First-principles data

We ran r²SCAN+rVV10 on GeSi2Se6 (#15) and found that its mean onsite force constant of the germanium atoms is 203 N/m, its mean onsite force constant of the silicon atoms is 238 N/m and its mean onsite force constant of the selenium atoms is 134 N/m.
When γ-potassium nitrate is calculated with r2SCAN meta-GGA, the mean onsite force constant of the potassium atoms is 39 N/m, the mean onsite force constant of the nitrogen atoms is 939 N/m and the mean onsite force constant of the oxygen atoms is 370 N/m.
When HoCoSi2 (#63) is calculated with r2SCAN meta-GGA, the mean onsite force constant of the holmium atoms is 121 N/m, the mean onsite force constant of the cobalt atoms is 196 N/m and the mean onsite force constant of the silicon atoms is 154 N/m.
We ran r2SCAN meta-GGA on MnInAlS4 (#82) and found that its mean onsite force constant of the manganese atoms is 110 N/m, its mean onsite force constant of the indium atoms is 164 N/m, its mean onsite force constant of the aluminum atoms is 200 N/m and its mean onsite force constant of the sulfur atoms is 140 N/m.